{"compound": "spinel zinc indate", "space_group": "Fd-3m", "method": "r²SCAN", "ρ [g/cm^3]": 6.70, "energy relative to competing phases [meV atom⁻¹]": 32, "E_coh [eV/atom]": 4.25}
{"compound": "hexagonal Ta3VP4(10-18) slab", "space_group": "P6_3/mmc", "method": "r²SCAN", "γ_surf [J/m2]": 2.14}
{"compound": "orthorhombic CaAlSnN3", "space_group": "Pmc2_1", "system": "start: r²SCAN", "method": "GW (G₀W₀@r²SCAN)", "calculated Eg [eV]": 2.96}
{"compound": "Yb2ScTaO6", "space_group": "R3", "method": "a fit to the RPA's screening (on r²SCAN's bands)", "range-separation parameter [Å⁻¹]": 1.36}
{"compound": "tetragonal Ti4Fe3Hg2", "space_group": "I4/mmm", "method": "r²SCAN", "ΔHf [eV/atom]": -0.14}
{"compound": "orthorhombic BaBi2S4", "space_group": "Pnma", "method": "HSE06", "calculated Eg [eV]": 2.09}
{"compound": "tetragonal V2Ru(211) slab", "space_group": "I4/mmm", "method": "r²SCAN", "electron work function [eV]": 4.02}
{"compound": "trigonal Ba2Zn7(AsO4)6", "space_group": "P-3", "method": "r²SCAN", "K0 [GPa]": 70}
{"compound": "orthorhombic Cd4Al6O13", "space_group": "Iba2", "method": "r²SCAN", "ρ [g/cm^3]": 5.60, "energy relative to competing phases [meV atom⁻¹]": 132, "E_coh [eV/atom]": 5.19}
{"compound": "orthorhombic ordered BeTe0.5Se0.5", "space_group": "Pmc2_1", "method": "r²SCAN+rVV10", "magnetic moment [μB per atom]": 0.00}
{"compound": "monoclinic CuGe7V8O32", "space_group": "Cm", "method": "r²SCAN", "ρ [g/cm^3]": 5.36, "energy relative to competing phases [meV atom⁻¹]": 37, "E_coh [eV/atom]": 5.47}
{"compound": "monoclinic CsTiCl3 (cesium trichlorotitanate(III))", "space_group": "C2/m", "method": "r²SCAN+U", "magnetic moment [μB per atom]": 0.00}
{"compound": "Zr3AlGe2Si3", "space_group": "Fdd2", "system": "(210) surface", "method": "r²SCAN", "γ_surf [J/m2]": 1.41}
{"compound": "tetragonal CaIn", "space_group": "I4/mmm", "method": "r²SCAN", "ρ [g/cm^3]": 4.57, "energy relative to competing phases [meV atom⁻¹]": -46, "E_coh [eV/atom]": 2.83, "N(EF) [per eV per atom]": 0.40}
{"compound": "monoclinic Ga2Te3 (gallium sesquitelluride)", "space_group": "Cc", "method": "DD-r²SCANH with spin-orbit coupling", "bandgap difference (lowest direct − fundamental, DD-r2SCANH) [eV]": 0.17}
{"compound": "tetragonal ScMnCo", "space_group": "P4_122", "method": "r²SCAN", "largest site-resolved magnetic moment [Bohr magnetons]": 3.22, "magnetization [T]": 0.95, "absolute DOS spin polarization at EF [%]": 47, "lowest energy among non-FM spin configurations, referenced to FM [meV per magnetic atom]": 74}